DFT results

wurtzite GaN [P63mc], As on N's site next to a vacancy of Ga, charge -3 by DFT-r2SCAN (remark: such values missed their lab check, which had only other elements) => Ga 2p binding-energy shift from the defect-free crystal in the initial-state approximation (average of 3 atoms 2.7 Å from the defect center) -1.18 eV, Ga 2p EB(defective) − EB(pristine) in the initial-state picture for an atom 3.1 Å from the defect centre -1.31 eV, Ga 2p binding-energy shift from the defect-free crystal in the initial-state approximation (average of 4 atoms 3.2 Å from the defect center) -1.35 eV, Ga 2p binding-energy shift from the defect-free crystal in the initial-state approximation (average of 2 atoms 3.5 Å from the defect center) -1.32 eV, Ga 2p binding-energy shift from the defect-free crystal in the initial-state approximation (average of 2 atoms 3.7 Å from the defect center) -1.35 eV